First-principles data

formula	functional	remark	result
amorphous 67.5ZrO₂-20.5La₂O₃-12TiO₂ (mol%)	r2SCAN with HSE06's shift	a learned potential made the glass	calculated optical band gap E_g from the Tauc plot 4.89 eV; refractive index at 633 nm 2.138
amorphous Sn46Si21In18Zn15 oxide	r²SCAN	a learned potential made the glass	zero-frequency dielectric constant 12.3
a-Si₃₅In₁₂Te₅₃	r2SCAN with HSE06's shift	a learned potential made the glass	refractive index at 1550 nm 3.172
a-B₀.₅Si₀.₅O₁.₂₃N₀.₃₄₇	r2SCAN with HSE06's shift	a learned potential made the glass	calculated optical band gap E_g from the Tauc plot 5.61 eV; refractive index at 633 nm 1.569
amorphous Al72Sc28 oxide	r2SCAN with HSE06's shift	a learned potential made the glass	calculated optical band gap E_g from the Tauc plot 5.90 eV; refractive index at 633 nm 1.801
amorphous 78.3HfO₂-15.9GeO₂-5.8Nb₂O₅ (mol%)	r2SCAN+rVV10	a learned potential made the glass	density ρ 7.929 g/cc; modulus of elasticity 123 GPa; mean number of nearest neighbours around a cation 6.00; bond length (mean) 2.053 Å; ΔE_f -3.31 eV/atom
amorphous 49.3B₂O₃-50.7BaO (mol%)	r2SCAN+rVV10	a learned potential made the glass	bond length (mean) 2.211 Å; ΔE_f -2.83 eV/atom
a-Ge₂₇In₇Se₃₆Te₃₀	r²SCAN	a learned potential made the glass	zero-frequency dielectric constant 18.6
a-Sb₃₁As₁₈S₄₁Te₁₀	r2SCAN with HSE06's shift	a learned potential made the glass	refractive index at 1550 nm 3.251
a-Sb₄₂In₁₈Te₄₀	r2SCAN with HSE06's shift	a learned potential made the glass; this method failed a lab check: Tauc gap, between like materials	calculated optical band gap E_g from the Tauc plot 0.306 eV
amorphous 42SiO₂-32TiO₂-26GeO₂ (mol%)	r2SCAN with HSE06's shift	a learned potential made the glass	calculated optical band gap E_g from the Tauc plot 4.64 eV; refractive index at 633 nm 1.758
a-Si₀.₇Ca₀.₂₄B₀.₀₆O₁.₃₄₆N₀.₂₅₆	r2SCAN+rVV10	a learned potential made the glass	density ρ 2.521 g/cc; modulus of elasticity 74.7 GPa; mean number of nearest neighbours around a cation 4.38; bond length (mean) 1.884 Å; ΔE_f -2.70 eV/atom
a-As₄₀Sb₁₁Se₄₉	r²SCAN	a learned potential made the glass	zero-frequency dielectric constant 16.7
amorphous 67.9SnO₂-18.2Ga₂O₃-10.9ZnO-3In₂O₃ (mol%)	r2SCAN with HSE06's shift	a learned potential made the glass	refractive index at 633 nm 2.061
amorphous Co₈₁Y₁₉ alloy	r²SCAN	a learned potential made the glass	density ρ 7.458 g/cc; bond length (mean) 2.708 Å; ΔE_f 0.0144 eV/atom
a-Si₀.₆₂Al₀.₂₂B₀.₁₆O₀.₅₂₅N₀.₈₅₇	r2SCAN with HSE06's shift	a learned potential made the glass	calculated optical band gap E_g from the Tauc plot 4.87 eV; refractive index at 633 nm 1.864
amorphous 29.9Ga₂O₃-48.1ZnO-22.1WO₃ (mol%)	r2SCAN with HSE06's shift	a learned potential made the glass	calculated optical band gap E_g from the Tauc plot 3.94 eV; refractive index at 633 nm 1.953
a-Si₀.₇₁Al₀.₂₉O₀.₉₄₇N₀.₆₀₅	r²SCAN	a learned potential made the glass	zero-frequency dielectric constant 6.80
a-Al₀.₃₉Si₀.₃₁Hf₀.₂₁Zr₀.₀₉O₀.₈₂₉N₀.₆₅₁	r2SCAN+rVV10	a learned potential made the glass	density ρ 4.907 g/cc; modulus of elasticity 164 GPa; mean number of nearest neighbours around a cation 4.74; bond length (mean) 1.922 Å; ΔE_f -2.38 eV/atom
amorphous Sr50Ta50 oxide	r²SCAN	a learned potential made the glass	zero-frequency dielectric constant 14.6
amorphous 50HfO₂-50TiO₂ (mol%)	r²SCAN	a learned potential made the glass	zero-frequency dielectric constant 24.5
amorphous 25.9Ta₂O₅-51.9TiO₂-22.2Al₂O₃ (mol%)	r²SCAN	a learned potential made the glass	zero-frequency dielectric constant 17.1
a-Sb₂₅Se₄₅Te₃₀	a learned potential	-	density ρ 5.385 g/cc; number density of atoms 31.11 atoms/nm³
a-Hf₀.₅₁Al₀.₂₇Zr₀.₁₇Si₀.₀₅O₁.₃₃₃N₀.₃₅₄	r²SCAN	a learned potential made the glass	zero-frequency dielectric constant 19.6
amorphous Ge27Si20Te53	r2SCAN with HSE06's shift	a learned potential made the glass; this method failed a lab check: Tauc gap, between like materials	calculated optical band gap E_g from the Tauc plot 0.708 eV
a-Ge₂₆Te₄₅Se₂₉	r2SCAN with HSE06's shift	a learned potential made the glass	refractive index at 1550 nm 3.448
a-Si₀.₅Ca₀.₃₂Y₀.₁₈O₀.₆₈₂N₀.₆₀₅	r²SCAN	a learned potential made the glass	zero-frequency dielectric constant 11.5
amorphous As24S63.1Se12.9	r2SCAN+D3	a learned potential made the glass	calculated electronic gap not counting tail states 2.11 eV
a-Sb₂₉Ge₂₁Te₅₀	r2SCAN+rVV10	a learned potential made the glass	density ρ 5.749 g/cc; modulus of elasticity 22.6 GPa; average coordination number 2.88; bond length (mean) 2.815 Å; ΔE_f 0.0446 eV/atom
amorphous 25.9La₂O₃-51.9TiO₂-22.2Nb₂O₅ (mol%)	r²SCAN	a learned potential made the glass	zero-frequency dielectric constant 25.5
amorphous 57SiO₂-43GeO₂ (mol%)	r2SCAN with HSE06's shift	a learned potential made the glass	calculated optical band gap E_g from the Tauc plot 5.87 eV; refractive index at 633 nm 1.528
amorphous In73Zn18Zr9 oxide	r2SCAN+rVV10	a learned potential made the glass	density ρ 6.564 g/cc; modulus of elasticity 107 GPa; mean number of nearest neighbours around a cation 5.45; bond length (mean) 2.134 Å; ΔE_f -1.95 eV/atom